## reaction Al(C2H5)2* + TiCpCl3* → Al(C2H5)2Cl* + TiCpCl2* on Al-terminated Al3Ti(110)
optB88-vdW//rev-vdW-DF2 results
remark: the same calculation in rev-vdW-DF2 missed its lab check; a lower minimum lies just before the saddle; the top lies below the separated reactants or products
activation energy relative to the separately adsorbed reactants: -0.07 eV

## La_Hf–V_O at the head-to-tail 90° (011) DW in o-HfO2 (Pca21), a twin that exchanges b and c, by the operation (a,c,b), charge +1, defect at (0.5, 0, 0.5) and (0.25, -0.25, 0.75) of the non-polar parent's cell, 3-fold O site, one defect per 74 Å² of wall
HSE06 on r2SCAN+rVV10 geometries results
remark: not checked against measurements; the periodic cell distorts the wall's potential step; the wall slides freely from some places; uncorrected for its images' field, which can attract the wall
binding energy between defect and domain wall, E_b > 0 for attraction: 0.847 eV

## amorphous oxide with a metal composition of In:Ga:Zn = 3:2:1, O atom (bonded to 3 In and 1 Ga; 3.97 Å from the defect) at interstitial H (charge +1; as a hydroxyl; nearest metals Zn at 2.4 Å, Ga at 2.5 Å, In at 2.6 Å, In at 2.9 Å and Ga at 3.0 Å)
DFT-r2SCAN results
remark: not checked against measurements; a learned potential made the glass; without the cell's charged background, about 0.2 eV higher per unit of positive charge; with the core hole its sign may differ
initial-state O 1s core-level binding energy shift relative to the O average in the defect-free film: 0.40 eV
initial-state contribution to the O 1s binding energy shift, referenced to the same atom with no defect present: -0.01 eV

## monoclinic ZrO2, Co_Zr defect, net spin 4 μB at charge +1 and 5 μB at charge 0
DFT-r2SCAN results
remark: the same atoms are lower as another defect; the spin is unsure
ΔQ (+1/0): 3.44 amu^½ Å
maximum atomic displacement between charge states +1 and 0: 0.36 Å

## Ta in Im-3m, #229, [001] step on the (110) surface, unreconstructed, one layer high, from the vicinal (310) surface with terraces 4.6 Å wide
RPBE on rescaled PBEsol geometries results
remark: the same calculation in r2SCAN+rVV10 missed its lab check
ledge formation energy per edge repeat unit: 414 meV
ledge energy per unit length: 124.0 meV/Å

## one N2 molecule on freestanding O-doped porous graphene (pore of one missing six-atom ring, 6 substitutional O atoms at the rim)
transition-state theory on RPBE-D3(0) on r2SCAN+rVV10 geometries results
remark: not checked against measurements; rough, by a factor of ten or more; no tunnelling
per-pore rate of crossing the membrane barrier as log₁₀(r/s⁻¹), from the free gas at 25 °C and 1 bar: 0.6
per-pore rate of crossing the membrane barrier as log₁₀(r/s⁻¹), from the free gas at 400 °C and 1 bar: 3.4

## α-quartz SiO2(0001) surface with a geminal silanol density of 9.7 nm⁻², ordered monolayer of the aminosilane C16H34F3NSi (O-H* + R-SiMe2(NMe2) → O-SiMe2R* + HNMe2, R = 12,12,12-trifluorododecyl), 3.25 molecules per nm², 2 per cell
rev-vdW-DF2 results
remark: this kind of calculation missed its lab check; such changes were mostly too negative
work function shift relative to the uncoated surface, from the vacuum potential step in the absence of band bending: 0.26 eV

## gaseous LaOCl, name: chlorooxolanthanum
B2GP-PLYP-D3(BJ)//ωB97X-D3(BJ) results
remark: not checked against measurements
VIE: 9.31 eV
IE_ad: 9.02 eV
vertical electron affinity: 0.97 eV
adiabatic electron affinity: 1.00 eV
vertical detachment energy of the anion: 1.08 eV

## disordered RuO2 layer on Ru(0001), with 3.8 OH per nm² (a model of ruthenium's native oxide), WF6 adsorbed, 1.57 nm² cell, gas at 10 Pa
transition-state theory on rev-vdW-DF2//r2SCAN+rVV10 results
remark: not checked against measurements; includes a rearrangement of the surface; its electronic state is in doubt; one patch of a glass that a learned potential made
log10 θ_eq of the intact molecule at 250 °C, neglecting reactions: -6.5

## antipolar orthorhombic Pbca HfO2 with cation fractions of 12.5% lanthanum and 6.25% molybdenum, stress-free, one quasi-random Hf26La4Mo2O64 cell
DFT-PBEsol results
remark: not checked against measurements
pseudocubic short-axis length: 5.078 Å
length of the middle pseudocubic axis: 5.120 Å
maximum pseudocubic lattice parameter: 5.280 Å

## initially bare Al(111), after adsorbing 21.8 O per nm², removal of one surface atom as Al(g), 0.83 nm² cell
RPBE//r2SCAN+rVV10 results
remark: not checked against measurements; a rebuilt layer, which a real surface needn't reach; an upper bound
removal energy of the most easily removed site found, with surface species providing any ligands: 4.20 eV

## bixbyite In2O3, (N_O–N_O) defect complex, charge +1, spin 1/2, about C2 symmetry, nucleus: O with 4 In at 2.16 to 2.22 Å, 3.44 Å from the atom with the most spin, mean of 2 alike
r2SCAN on HSE06 geometries results
¹⁷O quadrupolar coupling constant C_Q: 1.36 MHz
local spin population from Voronoi analysis: -0.002 electrons

## gas-phase dissociative ionization e⁻ + BMeI2 → BI2⁺ + CH3 + 2 e⁻
CCSD(T)//ωB97X-D3(BJ) results
remark: not checked against measurements
thermodynamic threshold (T = 0 K): 11.10 eV

## cubic Y2O3 in Ia-3, #206, (O_i–O_i) defect complex, in its lowest form at each charge
DFT-HSE06 results
remark: the supercell may bias an open shell's anisotropy; not checked against measurements
(+1/0) charge transition level above the VBM at -1.5% hydrostatic volume change: 0.847 eV
(+1/0) charge transition level above the VBM at +1.5% hydrostatic volume change: 0.921 eV
charge transition level ε(+1/0) relative to the VBM at -2% biaxial strain in the (001) plane, most favorable defect orientation: 0.852 eV
charge transition level ε(+1/0) relative to the VBM at +2% biaxial strain in the (001) plane, most favorable defect orientation: 0.914 eV
ε(+1/0) − E_VBM for the lowest-energy orientation under [110] uniaxial stress at -1% strain: 0.869 eV
ε(+1/0) − E_VBM for the lowest-energy orientation under [110] uniaxial stress at +1% strain: 0.892 eV

## InGaZnO4 quenched into the amorphous state at 3 K ps⁻¹, O atom (bonded to 1 In and 3 Zn; 2.66 Å from the defect) at interstitial H (charge -1; as H on metal; nearest metals Zn at 1.6 Å, Zn at 1.8 Å, Ga at 2.8 Å, Ga at 3.0 Å and In at 3.1 Å)
LAK on r2SCAN geometries results
remark: such values missed their lab check; a learned potential made the glass; usually not the lowest form at this charge
¹⁷O quadrupolar coupling constant C_Q: -2.79 MHz

## beta-Ga2O3 in C2/m, #12, Sr_Ga defect, charge -1, on the Ga site with 6 O at 1.94 to 2.07 Å
DFT-r2SCAN results
remark: such values missed their lab check, which had only other elements
initial-state Ga 2p core-level binding-energy shift relative to the perfect crystal, averaged over 2 atoms 3.1 Å from the defect center: -0.48 eV
initial-state Ga 2p core-level binding-energy shift relative to the perfect crystal, averaged over 2 atoms 3.2 Å from the defect center: -0.33 eV
gallium 2p initial-state chemical shift in binding energy, referenced to the perfect lattice and averaged over the 2 atoms in the lower-valued of 2 distinct sets lying 3.3 Å from the centre of the defect: -0.42 eV
Ga 2p BE(defective) − BE(pristine), initial state only, single atom, higher-valued of 2 kinds of site at 3.3 Å from the defect centre: -0.32 eV
initial-state Ga 2p core-level binding energy shift relative to the pristine crystal for an atom 3.4 Å from the defect center: -0.49 eV